* Rb2SnTeO6 (P-31c): DFT-HSE06 computed band gap 4.31 eV